DFT results

We ran DFT (r2SCAN) on oxygen vacancy in amorphous InGaZnO₄ (168-atom supercell, sample 5) (remark: a learned potential made the glass; not checked against measurements; corrected for the glass's own relaxation) and found that its long-range Em from the lowest-energy site in the +2 charge state is 1.19 eV.

When H at an interstitial site in amorphous In-Ga-Zn oxide (In:Ga:Zn = 4:2:3 at. ratio) (mean across samples) is calculated with HISS (remark: a learned potential made the glass; the activation energy is too high, to judge by measurements), the long-range Em from the lowest-energy site in the +1 charge state is 1.57 eV.

We ran DD-PBE0 on vacant O site in amorphous In–Ga–Zn oxide (In:Ga:Zn = 1:4:1) (174-atom supercell, sample 2) (remark: a learned potential made the glass; not checked against measurements) and found that its long-range Em from the lowest-energy site in the +2 charge state is 1.34 eV.

We ran HISS on interstitial H in amorphous In-Zn oxide (In:Zn = 1:1) (162-atom sample no. 2) (remark: a learned potential made the glass; the activation energy is too high, to judge by measurements) and found that its long-range Em from the lowest-energy site in the +1 charge state is 1.43 eV.